DFT results

1. Al4 As4 Ga1 P1 (R3m): DFT (LDA) reciprocal of the direction-averaged inverse hole effective mass 0.221 m₀
2. C1 Ge1 O4 (I4̄): vdW-DF-cx lowest zone-center optical phonon frequency (negative if imaginary) 204.4 cm^-1
3. Bi1 Pd5 (Cmme), +2.25% axial strain along [100] at fixed cross-section: DFT-r2SCAN N(E) within ~0.4 eV of EF 0.721 states/eV per atom, E_strain 5.193 meV per atom, stress along the uniaxial loading direction (positive for tension) 4.310 GPa
4. Ga2 Mg1 Te4 (Aem2): DFT-HSE06 strong-absorption onset (α = 10 μm⁻¹) 2.527 eV, optical reflectance for 589 nm light 27.99 %, refractive index at 589 nm 3.240, extinction coefficient κ (λ = 589 nm) 0.139, refractive index at 193 nm 1.803, extinction coefficient κ (λ = 193 nm) 2.271